crystal; case; theory; remark; result
isolated K⁰–K⁰ atom pair; lowest-energy state found, with respect to the isolated atoms; scalar-relativistic Hartree-Fock; not checked against measurements; "interaction potential at an internuclear distance of 3 Å 0.670 eV; interaction potential at an internuclear distance of 3.25 Å 0.411 eV"
isolated system of one neutral hydrogen atom and one neutral helium atom; lowest-energy state found, with respect to the isolated atoms; scalar-relativistic PBE0; not checked against measurements; "interaction potential at an internuclear distance of 0.6 Å 6.160 eV; interaction potential at an internuclear distance of 0.7 Å 4.462 eV; interaction potential at an internuclear distance of 0.8 Å 3.320 eV; interaction potential at an internuclear distance of 0.9 Å 2.497 eV; interaction potential at an internuclear distance of 1 Å 1.884 eV; interaction potential at an internuclear distance of 1.1 Å 1.420 eV"
isolated system of one neutral oxygen atom and one neutral cesium atom; lowest-energy state found, with respect to the isolated atoms; scalar-relativistic CCSD(T); not checked against measurements; "interaction potential at an internuclear distance of 1.8 Å -1.496 eV; interaction potential at an internuclear distance of 2 Å -2.583 eV"
isolated system of one neutral gallium atom and one neutral iridium atom; lowest-energy state found, with respect to the isolated atoms; scalar-relativistic r²SCAN; "not checked against measurements; lacks spin-orbit coupling, which matters here"; "interaction potential at an internuclear distance of 1.6 Å 7.933 eV; interaction potential at an internuclear distance of 1.8 Å 0.281 eV; interaction potential at an internuclear distance of 2 Å -2.512 eV; interaction potential at an internuclear distance of 2.2 Å -3.313 eV"
isolated system of one neutral gallium atom and one neutral silver atom; lowest-energy state found, with respect to the isolated atoms; scalar-relativistic CCSD(T); not checked against measurements; "interaction potential at an internuclear distance of 1.3 Å 40.08 eV; interaction potential at an internuclear distance of 1.4 Å 24.75 eV; interaction potential at an internuclear distance of 1.5 Å 15.02 eV; interaction potential at an internuclear distance of 1.6 Å 8.790 eV; interaction potential at an internuclear distance of 1.8 Å 2.176 eV; interaction potential at an internuclear distance of 2 Å -0.568 eV"
isolated system of one neutral niobium atom and one neutral tantalum atom; lowest-energy state found, with respect to the isolated atoms; scalar-relativistic ωB97M-V; not checked against measurements; "interaction potential at an internuclear distance of 0.35 Å 10044.6 eV; interaction potential at an internuclear distance of 0.4 Å 6886.7 eV; interaction potential at an internuclear distance of 0.45 Å 4829.6 eV; interaction potential at an internuclear distance of 0.5 Å 3402.0 eV; interaction potential at an internuclear distance of 0.6 Å 1782.3 eV; interaction potential at an internuclear distance of 0.7 Å 1010.8 eV"
isolated system of one neutral antimony atom and one neutral lead atom; lowest-energy state found, with respect to the isolated atoms; scalar-relativistic MP2; not checked against measurements; "interaction potential at an internuclear distance of 0.9 Å 579.9 eV; interaction potential at an internuclear distance of 1 Å 367.4 eV; interaction potential at an internuclear distance of 1.1 Å 234.0 eV"
an isolated pair of neutral F and Ta atoms; lowest electronic state found, relative to the separate atoms; scalar-relativistic CCSD(T); not checked against measurements; "interaction potential at an internuclear distance of 0.5 Å 949.2 eV; interaction potential at an internuclear distance of 0.6 Å 514.5 eV; interaction potential at an internuclear distance of 0.7 Å 284.8 eV"
isolated system of one neutral neon atom and one neutral iridium atom; lowest-energy state found, with respect to the isolated atoms; scalar-relativistic CCSD(T); not checked against measurements; "interaction potential at an internuclear distance of 0.3 Å 4711.3 eV; interaction potential at an internuclear distance of 0.35 Å 3143.5 eV; interaction potential at an internuclear distance of 0.4 Å 2185.1 eV; interaction potential at an internuclear distance of 0.45 Å 1563.7 eV; interaction potential at an internuclear distance of 0.5 Å 1136.4 eV; interaction potential at an internuclear distance of 0.6 Å 617.4 eV"
an isolated pair of neutral V and Cs atoms; lowest electronic state found, relative to the separate atoms; scalar-relativistic MP2; not checked against measurements; "interaction potential at an internuclear distance of 0.4 Å 3814.7 eV; interaction potential at an internuclear distance of 0.45 Å 2767.8 eV; interaction potential at an internuclear distance of 0.5 Å 2017.3 eV; interaction potential at an internuclear distance of 0.6 Å 1100.4 eV; interaction potential at an internuclear distance of 0.7 Å 649.0 eV; interaction potential at an internuclear distance of 0.8 Å 409.4 eV"
isolated system of one neutral chlorine atom and one neutral yttrium atom; lowest-energy state found, with respect to the isolated atoms; scalar-relativistic ωB97M-V; not checked against measurements; "interaction potential at an internuclear distance of 0.5 Å 1250.4 eV; interaction potential at an internuclear distance of 0.6 Å 716.9 eV; interaction potential at an internuclear distance of 0.7 Å 448.3 eV; interaction potential at an internuclear distance of 0.8 Å 293.2 eV; interaction potential at an internuclear distance of 0.9 Å 193.3 eV; interaction potential at an internuclear distance of 1 Å 127.3 eV"
isolated system of one neutral ruthenium atom and one neutral rhodium atom; lowest-energy state found, with respect to the isolated atoms; scalar-relativistic ωB97M-V; not checked against measurements; "interaction potential at an internuclear distance of 0.3 Å 11565.2 eV; interaction potential at an internuclear distance of 0.35 Å 7953.5 eV; interaction potential at an internuclear distance of 0.4 Å 5470.3 eV; interaction potential at an internuclear distance of 0.45 Å 3874.4 eV; interaction potential at an internuclear distance of 0.5 Å 2839.0 eV; interaction potential at an internuclear distance of 0.6 Å 1619.6 eV"